CaPdO3 [#63] was studied in DD-r2SCANH, where its calculated widest gap near the Fermi level equals 2.294 eV and its calculated gap between filled and empty levels equals 2.294 eV.
Within vdW-DF2, a neutral vacancy on the cobalt sublattice (VCo) in Fe2CoGe [#123] (32-atom cell) is found to have a density of states within about 0.4 eV of the Fermi level of 1.013 states/eV per atom, a spin polarisation near the Fermi level of -42.75 %, a net spin moment of the cell of 38.49 μB and a largest spin moment on one atom of 2.114 μB.
A substitutional arsenic impurity at the selenium site (AsSe) in a sheet of Bi2S2Se (1 in 7) was studied in HISS, where its ionization energy equals 6.92 eV.
Ba2Cu6P3 (10-10) [#189] (13.3 Å film) was studied in BEEF-vdW, where its work function equals 2.77 eV.
Within LDA, TaWCN [#187] is found to have a density of states within about 0.4 eV of the Fermi level of 0.202 states/eV per atom.
A substitutional manganese impurity at the indium site (MnIn) in zinc-blende indium monoarsenide (25% Mn) was studied in PBEsol, where its calculated gap between filled and empty levels equals 0.000 eV.
A neutral indium antisite on the iron site (InFe) in TaFe4In [#216] (24-atom cell) was studied in HISS, where its density of states within about 0.4 eV of the Fermi level equals 0.244 states/eV per atom, its spin polarisation near the Fermi level equals -52.84 %, its net spin moment of the cell equals 35.13 μB and its largest spin moment on one atom equals 3.009 μB.
Within r²SCAN, SrCaMnO4 [#107] is found to have a lattice constant a of 3.734 Å and a lattice constant c of 12.17 Å.
Nb3PdS6 [#148] was studied in r2SCAN+D3(BJ), where its calculated band gap equals 0.00 eV.
La9Co2Sn3 [#164] was studied in LDA, where its density of states within about 0.4 eV of the Fermi level equals 0.837 states/eV per atom.
Co2AlSi [#225] was studied in r²SCAN, where its density of states within about 0.4 eV of the Fermi level equals 0.281 states/eV per atom, its spin polarisation near the Fermi level equals 53.84 % and its largest spin moment on one atom equals 0.736 μB.
Within PBEsol, the (010) surface of CrAl [Pnma] (4.1 Å film) (remark: doubtful) is found to have a mean distance to the nearest neighbour of 2.381 Å, a distance between the film's outermost nuclei of 2.653 Å and a shortest distance between two atoms of 2.205 Å.
SrAs2S4 [#1] was studied in PBEsol, where its energy of formation equals -0.70 eV/atom.
Within r²SCAN, a thin film exposing the (100) face of BaGaAlTe4 (about 8 Å thick (on the ordered crystal's own axes), with S for the outermost Te) is found to have an electron affinity of 3.09 eV.
Within HSE06, TiRh8 (110) [#139] (5.7 Å film) is found to have a work function of 4.65 eV.
Ni2CuAl [#139] was studied in PBEsol, where its calculated band gap equals 0.00 eV.
A (10-11) film of Mn3Sn2 (about 9 Å thick, with Ga for the outermost Sn) was studied in r²SCAN (remark: doubtful: the result may owe much to the strain of another method's geometry), where its density of states within about 0.2 eV of the Fermi level equals 0.786 states/eV per atom, its spin polarisation near the Fermi level equals -14.27 % and its largest spin moment on one atom equals 3.439 μB.
CaPtCuGa2 [#119] was studied in r²SCAN, where its energy of formation equals -0.61 eV/atom.
Within PET-OMAD-S (machine-learned potential), ZnCdGe2P2As2 [#5] is found to have a bulk modulus of 68 GPa.
Within LDA, Zr4AlC2Sb (11-20) [#187] (5.0 Å film) is found to have a density of states within about 0.2 eV of the Fermi level of 0.657 states/eV per atom.
Within r2SCAN+SOC, a neutral Ru vacancy in Y4RuIr [C2/c] (24-atom cell) is found to have a density of states within about 0.4 eV of the Fermi level of 0.842 states/eV per atom.
An atomically thin sheet of YGaI4 [#12] (2 layers) was studied in r2SCAN+rVV10, where its mean distance to the nearest neighbour equals 3.044 Å, its height between the outermost atoms equals 10.35 Å and its mean spacing of the layers equals 6.856 Å.
The (001) surface of B20 PtAl [P213] (7.3 Å film) was studied in r²SCAN, where its density of states within about 0.2 eV of the Fermi level equals 0.320 states/eV per atom.
Within PBEsol, Sc2Cu2Al2InSn [Cmmm] is found to have a volume of 17.4 Å³/atom.
ordered Ba0.75Sr0.25 (001) [#63] (3.4 Å film) was studied in PBEsol, where its work function equals 2.35 eV.
Within HSE06, GaAl3N2P2 (11-20) [#156] (8.7 Å film) is found to have a calculated band gap of 1.88 eV.
Within PBEsol, Rh2Co3 (101) [#139] (5.1 Å film) is found to have a work function of 4.78 eV.
The (10-10) surface of Mg3La3PdIn2 [P-62m] (6.6 Å film) was studied in r2SCAN+SOC (remark: doubtful: it includes the strain energy of another functional's geometry), where its surface energy equals 1.02 J/m2.
Within SOGGA, CdHg2Se2Te (110) [#36] (13.2 Å film) is found to have a calculated band gap of 0.61 eV.
Within PET-MAD-S 1.6 (machine-learned potential), Sn substituting for Zn (14-fold site) in NbCu2Zn3 [P4/mmm] (1 in 12) is found to have a substitution energy of 0.77 eV.
Within PBEsol, ZrMoGe [#62] is found to have a volume of 17.1 Å³/atom.
A thin film exposing the (101) face of GdCo2B2 (about 10 Å thick) was studied in PBEsol, where its lattice constant a equals 3.518 Å, its lattice constant b equals 10.05 Å, its mean distance to the nearest neighbour equals 2.120 Å and its height between the outermost atoms equals 8.596 Å.